Q: What does r²SCAN give for DyUO4 (I4_1/amd)?
A: The elastic shear modulus is 71 GPa and the Young's modulus is 192 GPa.

Task: estimate the vdW-DF3-opt2 result for Sr6Pb12(OH)4S15Br2 (C2/m).
Answer: average volume per atom 24.1 Å³ per atom